Calculated properties

compound; system; functional; remark; result
phosphosilicate glass with one P to eight Si (modelled as Si32P4O74); one Kr atom, at one cell's bottleneck, in a ring of 7 Si, 2 P and 9 O atoms, centred 1.93 Å from the nearest atom of the undisturbed glass, closest contact Kr to O 2.66 Å; r2SCAN+rVV10; "not checked against measurements; the glass is a bond-switching model"; "barrier to permeation (highest point of the easiest path through the glass, relative to the free gas) 1.88 eV; barrier to diffusion (highest point of the easiest path through the glass, relative to the lowest site) 2.14 eV; zero-point correction to the barrier to permeation 0.02 eV"
amorphous SiOₓ with x = 1.5 (modelled as Si44O66); one H2 molecule, at one cell's bottleneck, in a ring of 10 Si and 9 O atoms, centred 2.51 Å from the nearest atom of the undisturbed glass, closest contact H to O 2.22 Å; rev-vdW-DF2 on r2SCAN+rVV10 geometries; "not checked against measurements; the glass is a bond-switching model"; "barrier to permeation (highest point of the easiest path through the glass, relative to the free gas) 0.06 eV; barrier to diffusion (highest point of the easiest path through the glass, relative to the lowest site) 0.17 eV"
a-SiN:H with 20 at.% H (Si44N62H26 model); one H2O molecule, at one supercell's bottleneck, with a closest H–H contact of 1.40 Å and its centre 0.62 Å from the nearest atom of the empty host; rev-vdW-DF2 on r2SCAN+rVV10 geometries; "not checked against measurements; the glass is a bond-switching model; for the intact gas, which may also react with the glass"; "barrier to permeation (highest point of the easiest path through the glass, relative to the free gas) 1.68 eV; barrier to diffusion (highest point of the easiest path through the glass, relative to the lowest site) 2.23 eV"
amorphous HfO2; one Ne atom, at one cell's bottleneck, centred 1.56 Å from the nearest atom of the undisturbed glass, closest contact Ne to O 2.21 Å; PBE0-D3(BJ) on r2SCAN+rVV10 geometries; "not checked against measurements; a learned potential made the glass; bonds of the glass change; the gas only turns or shifts at the saddle"; barrier to permeation (highest point of the easiest path through the glass, relative to the free gas) 2.69 eV
C96H54 model of a-C:H at 36 at% H; one CO molecule, bottleneck of a single cell, C21 ring, center 1.32 Å from nearest unperturbed host atom, min. contact O–H 2.03 Å; PBE0-D3(BJ) on r2SCAN+rVV10 geometries; "not checked against measurements; the glass is a bond-switching model; for the intact gas, which may also react with the glass"; "barrier to permeation (highest point of the easiest path through the glass, relative to the free gas) 1.16 eV; barrier to diffusion (highest point of the easiest path through the glass, relative to the lowest site) 1.52 eV"
SiO2 (amorphous, Si:OH = 6:1, model formula Si36O75H6); one CO molecule, diffusion bottleneck in a single cell, Si7O7 ring, centred 2.08 Å from the closest atom of the pristine glass, closest O···O contact 2.45 Å; rev-vdW-DF2 on r2SCAN+rVV10 geometries; "not checked against measurements; the glass is a bond-switching model"; "barrier to permeation (highest point of the easiest path through the glass, relative to the free gas) 1.04 eV; barrier to diffusion (highest point of the easiest path through the glass, relative to the lowest site) 1.30 eV"
normal-density amorphous SiO2 generated by bond switching; one NH3 molecule; r2SCAN on r2SCAN+rVV10 geometries; "not checked against measurements; the glass is a bond-switching model; in some cells a lower path may be missing"; "barrier to permeation (highest point of the easiest path through the glass, relative to the free gas, median over 5 cells) 0.62 eV; barrier to diffusion (highest point of the easiest path through the glass, relative to the lowest site, median over 5 cells) 1.10 eV"
H-free amorphous silicon oxycarbide with 9 at.% C (Si42C10O64 model); one triplet O2 molecule, diffusion bottleneck in a single cell, Si7O7 ring, centred 2.36 Å from the closest atom of the pristine glass, closest O···O contact 2.48 Å; r2SCAN+rVV10; "not checked against measurements; the glass is a bond-switching model; the search can miss sites where the gas takes an electron or reacts"; "barrier to permeation (highest point of the easiest path through the glass, relative to the free gas) 0.48 eV; barrier to diffusion (highest point of the easiest path through the glass, relative to the lowest site) 0.78 eV; zero-point correction to the barrier to permeation 0.05 eV"
non-crystalline SiC hydrogenated to 42 at.% H (cell formula Si40C44H60); one NH3 molecule, at the bottleneck of one simulation cell, in a ring of 9 Si and 9 C, centered 1.17 Å from the nearest atom of the unperturbed glass, shortest contact H–H 1.51 Å; rev-vdW-DF2 on r2SCAN+rVV10 geometries; "not checked against measurements; the glass is a bond-switching model; a lower path may be missing"; "barrier to permeation (highest point of the easiest path through the glass, relative to the free gas) 1.74 eV; barrier to diffusion (highest point of the easiest path through the glass, relative to the lowest site) 1.93 eV"
low-k organosilicate glass (SiCOH) with a 1:3 CH3:Si ratio (Si30C10O55H30 supercell); one CO molecule, at one supercell's bottleneck, with a closest O–H contact of 2.46 Å and its centre 1.78 Å from the nearest atom of the empty host; r2SCAN on r2SCAN+rVV10 geometries; "not checked against measurements; the glass is a bond-switching model; the gas only turns or shifts at the saddle; the top is approximate, as no saddle converged"; "barrier to permeation (highest point of the easiest path through the glass, relative to the free gas) 0.16 eV; barrier to diffusion (highest point of the easiest path through the glass, relative to the lowest site) 0.22 eV"
amorphous hydrogenated silicon carbonitride (a-SiCN:H) containing 39 at.% hydrogen (Si36N22C28H54 model); one He atom; r2SCAN+rVV10; "not checked against measurements; the glass is a bond-switching model"; "barrier to permeation (highest point of the easiest path through the glass, relative to the free gas, median over 5 cells) 0.12 eV; barrier to permeation with zero-point energy (highest point of the easiest path through the glass, relative to the free gas, median over 5 cells) 0.15 eV; barrier to diffusion (highest point of the easiest path through the glass, relative to the lowest site, median over 5 cells) 0.15 eV; barrier to diffusion with zero-point energy (highest point of the easiest path through the glass, relative to the lowest site, median over 5 cells) 0.16 eV"
porous organosilicate glass (SiCOH) with two methyl groups to three Si (modelled as Si27C18O45H54); one CO molecule, at one cell's bottleneck, centred 3.03 Å from the nearest atom of the undisturbed glass, closest contact O to H 2.97 Å; r2SCAN+rVV10; "not checked against measurements; the glass is a bond-switching model; the gas only turns or shifts at the saddle; the top is approximate, as no saddle converged"; "barrier to permeation (highest point of the easiest path through the glass, relative to the free gas) -0.12 eV; barrier to diffusion (highest point of the easiest path through the glass, relative to the lowest site) 0.08 eV; zero-point correction to the barrier to permeation 0.01 eV"